First-principles data

compound  symmetry  case  functional  bulk modulus [GPa]
GaAlSb2  R3m, #160  -  r2SCAN+D4  56
Sc3GaN4  P4/mmm, #123  on the lattice of Sc3InN4  PET-OMat-S (machine-learned potential)  149
YScInN3  Cm, #8  -  PET-OMat-S (machine-learned potential)  163
Y2InGa5  I4/mmm, #139  on the lattice of Y2Al5In  MACE-MPA-0 (machine-learned potential)  66